Calculated properties

According to r²SCAN, Be3AlN3 (P63/mmc) (temperature: 300, grain: 20) has a lattice thermal conductivity along c at 300 K by the Boltzmann equation in r2SCAN of 16.95 W/(m K).